compound  system  theory  remark  ΔE_bulk of the parent phase relative to the m-phase (P21/c) [meV per cation]
free-standing (111) slab of polar orthorhombic (Pca21) HfO2 with 2 cation layers  polar axis c, with 4 H2O taken up on each face per 45 Å² cell  PBEsol on r2SCAN+rVV10 geometries  not checked against measurements  60.0
free-standing (001) slab of polar orthorhombic (Pca21) ZrO2 with 3 cation layers  polar axis c, bare, faces named by its polarization as cut  PBEsol on r2SCAN+rVV10 geometries  not checked against measurements  52.3
a free-standing (112) film of 8 cation layers cut from tetragonal (P42/nmc) Hf0.5Zr0.5O2  indexed on a 3.6 × 3.6 × 5.2 Å cell, Hf and Zr in alternate planes, with 1 × (3 O replaced by 2 N) on each face per 37 Å² cell  r2SCAN+rVV10  not checked against measurements  94.9